Computed values

crystal & symmetry & theory & density of states within about 0.4 eV of the Fermi level [states/eV per atom] \\
\hline
Hf$_{2}$Ta$_{6}$SiGe$_{3}$ & C2, #5 & r2SCAN meta-GGA & 0.525 \\
Pd$_{6}$AlSb & P4/mmm, #123 & N12 & 0.456 \\